Calculated properties

rev-vdW-DF2 run on Ti(C₂H₄)I₃(ads) on Al₃Ti(110) with Al termination (remark: some starts fell apart, so it may be short-lived) finished: intra-adsorbate Ti–H bond length = 2.12 Å, maximum Ti-I bond length within the adsorbate = 2.93 Å
r²SCAN ΔSCF on r²SCAN+rVV10 geometries run on gaseous 1,3-diisopropyltriazene (Htriaz), C atom (bonded to 3 H and C; C-C 1.53 Å; one of 2 alike), isolated gas-phase molecule finished: vacuum-referenced C 1s core-level binding energy calibrated against one experimental peak = 290.51 eV, C 1s XPS peak shift in binding energy, referenced to C with 4 bonded H neighbours in CH₄ vapour = -0.34 eV, initial-state part of BE(C 1s) − BE(1s of C bonded to 4 H in CH₄ gas) = 0.41 eV, electronic relaxation part of the carbon 1s XPS shift, referenced to C attached to 4 H in CH₄ vapour = -0.75 eV
RPBE//rev-vdW-DF2 run on atomic Ni adsorbed on Al/Ni-terminated NiAl(110) precovered with 4.3 CN per nm², 0.94 nm² cell (remark: the same calculation in rev-vdW-DF2 missed its lab check on clean surfaces; the search may have missed a lower arrangement of the layer) finished: formation energy, Ni(s) reference = -0.32 eV, shift in adsorption energy vs. the clean surface (positive if weaker) = -1.19 eV
r²SCAN+rVV10//rev-vdW-DF2 run on the reaction CH2CH* → C2H2* + H* on Ru(0001) (remark: the same calculation in rev-vdW-DF2 missed its lab check) finished: forward barrier Ea,fwd, referenced to the adsorbed reactant = 0.41 eV
DFT (r2SCAN) run on cubic SiC (3C, F-43m) with 3.12% of the silicon atoms replaced by antimony (1.5×10²¹ cm⁻³), periodic neutral impurities, r2SCAN lattice of the undoped host, spin-orbit coupling neglected (remark: not checked against measurements) finished: εF − εc for the undoped host with a jellium background at matched electron concentration = 0.644 eV
harmonic transition-state theory on optB88-vdW//rev-vdW-DF2 run on step in which adsorbed NiCl₂ and adsorbed H react to give adsorbed NiCl and adsorbed HCl on Ni/Si-terminated NiSi(111) (remark: the same calculation in rev-vdW-DF2 missed its lab check on barriers; the saddle is only one stage's, and another may be higher; DFT didn't follow the whole path) finished: 300 °C reverse rate constant per site at unit coverages, log10(k/s⁻¹) = 12.2
transition-state theory on rev-vdW-DF2//r²SCAN+rVV10 run on bare TiN(100), reaction MoOF4 → MoOF3* + F* at a full inhibitor layer of butanethiol (bound by BuSH → C4H9S* + ½ H2; 5.6 per nm²), less one molecule per cell,, 1.78 nm² cell, gas at 10 Pa (remark: not checked against measurements; from a constrained structure, not a true saddle; the inhibitors move aside, over an unknown barrier; the reference layer relaxed to a lower form; the top may be a constrained point on the way into the layer; with estimated vibrations) finished: log10 of the reverse rate constant in s⁻¹ at 400 °C = 5.6
LAK + Boltzmann transport with a constant mean free path run on CaPtAs (#109), r2SCAN-relaxed structure (remark: the same calculation in r2SCAN missed its lab check; a component's sign depends on the scattering that is assumed; so anisotropic that a polycrystal's value can lie far from the mean) finished: 295 K ordinary Hall coeff. (low field, B along a, − for electrons, + for holes) = 4.70 ×10⁻¹⁰ m³/C, low-field ordinary Hall coefficient RH at 295 K for B ∥ c = 1.51 ×10⁻¹⁰ m³/C, directional mean of the ordinary Hall coefficient for ωcτ ≪ 1 at 295 K (RH < 0 for electrons) = 3.64 ×10⁻¹⁰ m³/C
rev-vdW-DF2 run on reaction Ir(EtCp)(chd)* → Ir(cyclo[CH2CHCHCHCHCH])(EtCp)* + H* on Ir(211), chd: 1,3-cyclohexadiene (remark: DFT didn't follow the whole path) finished: TS C···H distance (bond cleavage) = 1.14 Å, absolute value of the transition-state imaginary frequency, frozen slab = 97 cm-1, Q_ads^TS (Bader, net) = -0.12 e, change in forward activation energy on including zero-point energy = -0.01 eV
ωB97M-V/SMD//B3LYP-D4 with no outer waters run on the aqueous conversion of [In(C6H6O7)(H2O)4]⁺ (pentagonal bipyramidal, singlet, ligand bound by 1 alcohol OH and 2 carboxyl O, protonated at carboxyl O and coordinated alcohol O) to [In(C6H6O7)(H2O)6]⁺ (pentagonal bipyramidal, singlet, ligand bound by 1 carboxyl O, protonated at alcohol O and carboxyl O), balanced by liquid water; ligand, in any protonation state: citrate (remark: not checked against measurements) finished: ΔG° at 25 °C = 23.1 kJ mol⁻¹
rev-vdW-DF2//r²SCAN+rVV10 run on originally adsorbate-free Si(100) with buckled dimer rows in p(2×2) order, with 0.8 HBr nm⁻² added by adsorption, periodic surface cell, 1.18 nm² in area (remark: r2SCAN+rVV10 missed its lab check on level shifts) finished: shift of the vacuum level from the unmodified surface, relative to the potential deep in the slab = 0.08 eV
transition-state theory on HSE06-D3(BJ)//r²SCAN+rVV10 run on amorphous Al₂O₃ with 7.2 OH/nm², reaction [C4H10O3P]* + Mo(PhEt)2 → [C4H10O3P]Mo(PhEt)* + PhEt (Mo(PhEt)2 = bis(ethylbenzene)molybdenum) at a full inhibitor layer of butylphosphonic acid (bound by BuPO3H2 + OH* → PC4H10O3* + H2O; 5.4 per nm²), 1.11 nm² slab cell, gas phase at 10 Pa (remark: not checked against measurements; from a constrained structure, not a true saddle; one patch of a glass that a learned potential made; the constraint may raise the top; the reference layer relaxed to a lower form; the slab has a lower form; with estimated vibrations) finished: log10 of the reaction probability at 250 °C = -38.6